Simulation summary

PET-MAD-S 1.6 (machine-learned potential) run on Mo3PtSe2S2Te4 [Cm, #8] finished: arithmetic mean of the Voigt and Reuss shear moduli = 31.44 GPa, isotropic Young's modulus in the Voigt–Reuss–Hill (VRH) scheme = 81.02 GPa, frequency of the highest optical mode at Γ in the computed cell = 415.3 1/cm, ΔH_mix relative to Mo3PtS4Te4 (R3m) and Mo3PtSe4Te4 (R3m) = 3.465 meV/atom, ν (Hill average) = 0.288, longitudinal wave speed c_L in a polycrystal = 3.784 km s⁻¹
SevenNet-l3i5 (machine-learned potential) run on Cs2PbSn2Te4 [C2/m, #12] finished: arithmetic mean of the Voigt and Reuss shear moduli = 6.51 GPa, isotropic Young's modulus in the Voigt–Reuss–Hill (VRH) scheme = 17.20 GPa, ν (Hill average) = 0.322, longitudinal wave speed c_L in a polycrystal = 2.147 km s⁻¹, v_t (polycrystal) = 1.101 km s⁻¹, θ_D from the mean sound velocity = 105.7 K
PET-OMat-S (machine-learned potential) run on LuScV2O8 [I-4] finished: arithmetic mean of the Voigt and Reuss shear moduli = 48.46 GPa, isotropic Young's modulus in the Voigt–Reuss–Hill (VRH) scheme = 131.4 GPa, frequency of the highest optical mode at Γ in the computed cell = 796.5 1/cm, ΔH_mix relative to ScVO4 (I41/a) and LuVO4 (I41/a) = 3.725 meV/atom, ν (Hill average) = 0.355, longitudinal wave speed c_L in a polycrystal = 6.236 km s⁻¹
MACE-MPA-0 (machine-learned potential) run on Ca2Au3Al4Si2 [Cmmm] finished: arithmetic mean of the Voigt and Reuss shear moduli = 33.86 GPa, isotropic Young's modulus in the Voigt–Reuss–Hill (VRH) scheme = 89.03 GPa, ν (Hill average) = 0.315, longitudinal wave speed c_L in a polycrystal = 4.448 km s⁻¹, v_t (polycrystal) = 2.313 km s⁻¹, θ_D from the mean sound velocity = 284.3 K